tantalum iridium silicide (TaIrSi) (Pnma), (110) face, thickness t = 4.9 Å by LDA => density of states within about 0.2 eV of the Fermi energy 0.544 states/eV per atom
La-Pd-Au compound La2Pd2Au3 (C2/m), (001) face, thickness t = 6.7 Å by SOGGA (remark: doubtful) => density of states within about 0.2 eV of the Fermi energy 0.815 states/eV per atom
Zr-Ni-Sn compound ZrNi2Sn (P63/mmc) by PBEsol => density of states within about 0.2 eV of the Fermi energy 0.680 states/eV per atom
lanthanum silver aluminum germanide (La3AgAl3Ge2) (P-62m) by HSE03 => density of states within about 0.2 eV of the Fermi energy 0.406 states/eV per atom
(11-20) Nb4B2SnS surface (P-6m2), thickness t = 8.2 Å by HSE06 => density of states within about 0.2 eV of the Fermi energy 0.436 states/eV per atom
titanium germanide (Ti5Ge) (Cmmm), (010) face, thickness t = 12.7 Å by PBEsol => density of states within about 0.2 eV of the Fermi energy 1.610 states/eV per atom
Mg-Ti-Au compound MgTiAu4, (010) thin film, thickness ≈ 9 Å, indexed as {001} in the underlying tetragonal cell by vdW-DF3-opt2 => density of states within about 0.2 eV of the Fermi energy 0.831 states/eV per atom
Nb-V-Ir compound Nb4VIr5 (P4/mmm) by HSE06 => density of states within about 0.2 eV of the Fermi energy 0.703 states/eV per atom
titanium tin antimonide (Ti6SnSb2) (P-62m), (10-10) face, thickness t = 6.2 Å by r2SCAN => density of states within about 0.2 eV of the Fermi energy 1.613 states/eV per atom
Ti-Ta-Mn compound Ti3TaMn2 (P4/mmm) by r2SCAN => density of states within about 0.2 eV of the Fermi energy 0.995 states/eV per atom
Ti-Au-Al compound TiAu2Al (P4/mmm), (110) face, thickness t = 8.6 Å by PBEsol (remark: doubtful) => density of states within about 0.2 eV of the Fermi energy 0.653 states/eV per atom, electron spin polarization in an energy window around E_F 21.59 %
Pd6CuZn2 (Fmmm) by HSE06 => density of states within about 0.2 eV of the Fermi energy 0.258 states/eV per atom
titanium arsenide (Ti2As) (I4/mmm), (001) face, thickness t = 7.0 Å by r2SCAN => density of states within about 0.2 eV of the Fermi energy 1.158 states/eV per atom
strontium lanthanum iridium germanide (SrLaIr2Ge4) (Amm2) by r2SCAN => density of states within about 0.2 eV of the Fermi energy 0.450 states/eV per atom
Pt2Pd (I4/mmm), (110) surface, 9.8 Å film by r2SCAN => density of states within about 0.2 eV of the Fermi energy 1.650 states/eV per atom
LiVF4 (Cmmm), (100) surface, 9.6 Å film by PBEsol => density of states within about 0.2 eV of the Fermi energy 0.681 states/eV per atom, electron spin polarization in an energy window around E_F 100 %, maximum spin magnetic moment on a single atom 2.071 μ_B
Lu2SnCl2 (P-3m1) by r2SCAN => density of states within about 0.2 eV of the Fermi energy 0.155 states/eV per atom
palladium boride (Pd2B) (Pnnm), (010) face, thickness t = 12.7 Å by r2SCAN => density of states within about 0.2 eV of the Fermi energy 0.294 states/eV per atom
BaRh2In (R-3m) by BEEF-vdW => density of states within about 0.2 eV of the Fermi energy 0.758 states/eV per atom, average v_F 3.581 10⁵ m/s
titanium hafnium molybdenum carbide (Ti2HfMoC4) (C2/m) by r2SCAN => density of states within about 0.2 eV of the Fermi energy 0.317 states/eV per atom
Zr6NO2 (Pnnm), (001) surface, 9.7 Å film by vdW-DF2 => density of states within about 0.2 eV of the Fermi energy 0.771 states/eV per atom
Ni-Au-Ga compound Ni2AuGa, (100) thin film, ~9 Å thick, indexed on the ordered crystal's axes, outermost Ni replaced by Co by optB88-vdW => density of states within about 0.2 eV of the Fermi energy 0.985 states/eV per atom, electron spin polarization in an energy window around E_F -50.87 %, maximum spin magnetic moment on a single atom 1.380 μ_B
Zr-Pd-Ag compound Zr4PdAg (P4/mmm) by mBEEF => density of states within about 0.2 eV of the Fermi energy 0.533 states/eV per atom
titanium zirconium tantalum selenide (TiZrTaSe6) (R3), two-dimensional crystal, 2-layer slab by r²SCAN+rVV10 => density of states within about 0.2 eV of the Fermi energy 0.435 states/eV per atom